First-principles data

Experiment gives Be3N2 (Ia-3) a formation enthalpy of -135.7 kcal/mol, or -1.177 eV/atom (298 K).
Task: estimate the r²SCAN+rVV10 result for Be3N2 (space group Ia-3).
Answer: energy of formation -1.3 eV per atom

Task: estimate the DFT (r2SCAN) result for V7W (space group #229).
Answer: net moment 0.0 μB per atom

Task: estimate the time-dependent r²SCAN result for Li2RuO3 (lithium ruthenate) (space group #12).
Answer: main peak of electron energy loss by TDDFT 24.7 eV

Q: What does DFT (r2SCAN) give for Mg3Nb2O8 (space group #64)?
A: The volume is 12 Å³ per atom.